Computed values

Within HSE06 ΔSCF on r2SCAN+rVV10 geometries, a Hf atom (bonded to 4 Cl, and to 2 F of the surface) of intact adsorbed HfCl4 on F/a-HfO2 at 6.7 F atoms nm⁻² (coverage = 0.84/nm2) (remark: its lab check passed, but had no case like this; one small patch, and a learned potential made the glass; the surface is metastable, as it has a lower form; its calibration, in a metal, may not carry over; a bond of the surface opens; less sure for a transition metal in a compound) is found to have a Hf 4f7/2 core ionization energy (relative to the vacuum level of the surface with no adsorbate, calibrated using one experimental peak) of 22.93 eV. Within DD-PBE0 on HSE06 geometries, Cr replacing Ti (Cr(Ti)) in anatase (titanium dioxide) (Q = +1, S = 1/2, point group ~Cs) is found to have a total chromium spin population of 1.11 electrons, a total oxygen spin population of -0.14 electrons and a total titanium spin population of 0.03 electrons. Within r²SCAN, the F–La complex (F(O)–La(Hf)) in HZO (Pc, monoclinic) (atomically ordered alloy, global-minimum geometry for each charge state q) (remark: not checked against measurements) is found to have a lowest eigenvalue of the elastic dipole tensor in charge state -2, with the Fermi level at the VBM (positive for lattice expansion) of 16.0 eV, a middle of the three eigenvalues of the elastic dipole P, charge state q = -2, Fermi level pinned at the VBM, P > 0 for expansion of 24.7 eV and a largest principal value of the elastic dipole tensor in charge state -2 with the Fermi level at the VBM (positive for lattice expansion) of 34.4 eV. An In atom (with a share of the trapped electrons; neighbours O at 2.10, 2.13, 2.17 and 2.22 Å; nearest metal Zn at 2.98 Å; 1.97 Å from the defect) at an O vacancy (charge 0; the missing O was bonded to 3 In and 1 Zn; nearest metals In at 2.0 Å, In at 2.2 Å, In at 2.5 Å, Zn at 3.3 Å and In at 3.5 Å) in amorphous indium-zinc oxide (5:1 In:Zn) was studied in HSE06 ΔSCF on r2SCAN geometries (remark: not checked against measurements; a learned potential made the glass; it may ionize in a larger cell), where its In 3d BE shift vs. mean In BE of the defect-free film equals -0.81 eV. Within HSE, V_Si near the SiO2/Si0.25Ge0.75(001) interface (Si0.25Ge0.75 strain-relaxed) (distance into Si0.25Ge0.75 from interface 1: 8.0 Å, first coordination shell of 3 Ge and 1 Si) (remark: one site in one model) is found to have a spin-only total magnetic moment of the supercell, charge state -1 of 1 μB, a minimum Ge–Ge distance across the vacancy (q = -1) of 3.27 Å and a largest local magnetic moment by Hirshfeld analysis, on Ge, charge state -1 of 0.30 μB. Within r2SCAN+rVV10, Ti_6/ML-WS2 (ML = monolayer) (lowest total energy among the structures sampled, no cluster-surface reaction) (remark: this method missed its lab check; the intact adatom is only metastable; rests on an intact structure that is metastable against reacting with the surface) is found to have an Eb = [n E_adatom/slab − E_cluster/slab − (n − 1) E_slab]/n of 1.42 eV and an E_(N−1) + E1 − EN (adsorbed clusters and isolated adatom) of 1.89 eV. Within r²SCAN, interstitial Cr in wurtzite BeO (P63mc) (remark: a lower state may be missing) is found to have a local magnetic moment on the Cr atom in charge state -3, within its PAW sphere of 2.64 μB and a local magnetic moment on the Cr atom in charge state -4, within its PAW sphere of 1.58 μB. Within r2SCAN molecular dynamics, a recoiling B atom in BN (hexagonal BN structure, bonded to 3 N, 192-atom cell at 0 K, at r2SCAN+rVV10's lattice, kicked along [-1 0.31 0.69 0.57], 47° from pointing at a bonded neighbour, on a line that passes 0.8 Å from the N atom 4.0 Å ahead) is found to have a max. KE of any other atom (E_PKA = 27.1 eV) of 2.6 eV, a max. KE of any other atom (E_PKA = 29.7 eV) of 3.4 eV, a max. KE of any other atom (E_PKA = 35.7 eV) of 8.2 eV, a max. KE of any other atom (E_PKA = 39.1 eV) of 11.9 eV and a max. KE of any other atom (E_PKA = 42.8 eV) of 15.8 eV. Within r2SCAN ΔSCF on r2SCAN+rVV10 geometries, a surface Ir atom (bonded to O and 9 Ir, and to C and Co of the adsorbate; 1.2 Å below the adsorbate-free surface's top heavy atom) beside intact adsorbed Co(CO)3(NO) on Ir(111), with a quarter layer of O in fcc hollows (2×2) (coverage 0.98 per nm²) (remark: its lab check passed, but had no case like this; partly dissociated, with a bond stretched by over 18%; at best metastable, as a reacted form is lower) is found to have an Ir 4f7/2 binding energy (referenced to the Fermi level, calibrated to one measured line) of 60.91 eV, an Ir 4f7/2 binding energy shift relative to the substrate peak of 0.11 eV, an initial-state contribution to the Ir 4f7/2 core-level shift relative to the substrate peak of -0.08 eV and a final-state component of the Ir 4f7/2 CLS (referenced to the substrate line) of 0.19 eV. An In atom (bonded to 6 O; 3.32 Å from the defect) at interstitial H (charge +1; as a hydroxyl; nearest metals Zn at 2.3 Å, Ga at 2.4 Å, In at 2.6 Å, Ga at 3.0 Å and In at 3.0 Å) in amorphous In-Ga-Zn oxide (In:Ga:Zn = 3:2:1) was studied in HSE06 on r2SCAN geometries (remark: such values missed their lab check, which had only other elements; a learned potential made the glass), where its ¹¹⁵In NMR quadrupolar coupling parameter C_Q equals 267 MHz. A surface O atom (bonded to H and 2 Al, and to Zr of the adsorbate; donating an H bond to O; 0.1 Å above the adsorbate-free surface's top heavy atom) beside the adsorbed product of the step O-H* + Zr(NEtMe)4 → O-Zr(NEtMe)3* + HNEtMe on hydroxyl-covered (0001) face of alpha-Al2O3 bearing 15.3 bridged OH groups per square nanometre (coverage = 0.73/nm2) was studied in HSE06 ΔSCF on r2SCAN+rVV10 geometries (remark: its lab check passed, but had no case like this; the product may have lower forms), where its O 1s core ionization energy (relative to the vacuum level of the surface with no adsorbate, calibrated using one experimental peak) equals 535.86 eV and its O 1s binding energy shift relative to the substrate peak equals 1.70 eV. Ti migration by the vacancy mechanism in RuSi (Pm-3m) (on Si's site, paired with a vacancy of Si) was studied in r²SCAN (remark: not checked against measurements; activation energies built on it missed their lab check), where its Em (3D) equals 4.09 eV and its highest transition-state energy among the impurity hops, referenced to the ground-state impurity–vacancy complex equals 4.09 eV. Mn diffusing by the vacancy mechanism in hexagonal tantalum nitride (P-62m, hexagonal) (occupying the Ta lattice site, associated with a missing Ta atom) was studied in PBEsol on r2SCAN geometries (remark: the same calculation in r2SCAN missed its lab check; may not be converged with the cell's size), where its diffusion activation energy at constant vacancy concentration equals 4.67 eV. Within HSE, Be on Si's site next to interstitial F in 4H-SiC (P63mc) (in its lowest form at each charge) (remark: not checked against measurements) is found to have a change in defect formation energy at -1.5% volumetric strain under hydrostatic deformation, charge state -1, Fermi level at the VBM of 176 meV, a change in defect formation energy at +1.5% volumetric strain under hydrostatic deformation, charge state -1, Fermi level at the VBM of -175 meV, a ΔE_form (-2% biaxial strain, (001) plane, q = -1, EF at VBM) of -67 meV, a ΔE_form (+2% biaxial strain, (001) plane, q = -1, EF at VBM) of -160 meV and a formation energy at -1% strain under [100] uniaxial stress relative to the unstrained crystal, charge state -1, energetically most favourable orientation, Fermi level at the valence band maximum of -78 meV. Within r2SCAN on HSE06 geometries, the Sn–Sn complex (Sn(Si)–Sn(Si)) in low quartz (silica) (charge -1, spin 1/2, about C1 symmetry, nucleus: O with 1 Si at 1.59 Å and 1 Sn at 1.95 Å, 3.35 Å from the atom with the most spin) (remark: a lower, rearranged state exists; in a test radical the isotropic part was over 25% off the all-electron value) is found to have a Fermi contact hyperfine coupling a_iso of ¹⁷O of -21.5 MHz and a ¹⁷O anisotropic hfi parameter (A∥ − a)/2 of -4.56 MHz. Sn at the (10-13)[1-210] symmetric tilt grain boundary in hcp Ru (one solute atom per 0.67 nm²) was studied in r²SCAN (remark: only its sign was checked against measurements; the host has moments that may be an artifact), where its Rice-Wang embrittlement energy per solute atom, signed negative for embrittlers and positive for cohesion enhancers, solute at its lowest-energy site on either fracture surface equals -2.08 eV and its segregation-induced change in ideal work of fracture per unit area, solute at its most stable site on either fracture surface equals -0.50 J/m². Within optB88-vdW//rev-vdW-DF2, CH2CCHCCH2* → CH2CCCCH2* + H* on the Sc/Si-terminated ScSi(010) surface (lattice constants c < a < b) (remark: the same calculation in rev-vdW-DF2 missed its lab check) is found to have a reaction barrier measured from the adsorbed reactant of 1.26 eV. An O atom (bonded to 1 In and 2 Ga at 1.83 to 2.06 Å) in amorphous indium-gallium oxide (1:2 In:Ga) (quenched sample no. 8, free of defects) was studied in r²SCAN (remark: such values missed their lab check; a learned potential made the glass), where its C_Q (e²qQ/h) of ¹⁷O equals 5.30 MHz and its electric-field-gradient (EFG) asymmetry η equals 0.17. Within r²SCAN, H_i near the a-La2O3/a-SiO2 interface (4.0 Å from interface 1 in a-La2O3, bonded to 1 O for q = +2 and to 2 La for q = -1, EF at the VBM of a-La2O3, relative to H2 molecules) (remark: one site in one model; not checked against measurements) is found to have a formation energy of the +1 charge state of -2.61 eV. Within HSE06 on r2SCAN geometries, an O atom (neighbours Zn at 1.89 Å (which has 4 O), Zn at 1.96 Å (3 O), Zn at 1.99 Å (4 O), In at 2.44 Å (6 O); 3.7 Å from the defect) at an O vacancy holding one H (charge 0; as H on metal; the missing O was bonded to 1 In and 3 Zn; nearest metals Zn at 2.0 Å, Zn at 2.3 Å, Zn at 2.3 Å, In at 2.4 Å and Zn at 2.7 Å) in amorphous indium-zinc oxide (1:2 In:Zn) (remark: a learned potential made the glass; it may ionize in a larger cell; this form is never the stable one in HSE06) is found to have a s-channel spin population in the atom's projector augmented-wave sphere of 0.008 electrons and a p-orbital spin population in the atom's PAW sphere of 0.070 electrons. gaseous SeH(vinyl) (name: hydrido(vinyl)selenium) was studied in G0W0@ωB97X-D3(BJ)//ωB97X-D3(BJ) (remark: not checked against measurements), where its BE of occupied level 8 (levels counted from the highest, degeneracies grouped) equals 22.3 eV and its BE of occupied level 9 (levels counted from the highest, degeneracies grouped) equals 25.1 eV. Within ωB97X-D3(BJ), the product complex of the gas-phase abstraction Pt(CH3)3Cp + F → Pt(CH2)(CH3)2Cp + HF (multiplicity: doublet) is found to have a C-H internuclear distance for the bond broken in going from reactants to products of 1.90 Å, a MBO(C–H) for the bond broken during the reaction of 0.18, a F–H separation for the bond created by the reaction of 0.96 Å and a Mayer bond order (MBO) of the F–H bond created during the reaction of 0.87. Within GGA-PBEsol, wurtzite ZnO with Ca on 8.33% of the cation sites ((0001) film at 0% biaxial strain, one quasi-random Zn44Ca4O48 cell, lowest unconstrained path found for polarization reversal in 48 formula units) (remark: not checked against measurements) is found to have a ferroelectric switching barrier of 52.2 meV per formula unit. Within r²SCAN, Sc replacing Ti (Sc(Ti)) in tetragonal strontium titanate (I4/mcm, tetragonal) (q = -1) (remark: such values missed their lab check, which had only other elements) is found to have an initial-state Sr 3d core-level binding-energy shift relative to the perfect crystal, averaged over 8 atoms 3.4 Å from the defect center of 0.06 eV and an initial-state Ti 2p core-level binding-energy shift relative to the perfect crystal, averaged over 3 atoms 3.9 Å from the defect center of -0.14 eV.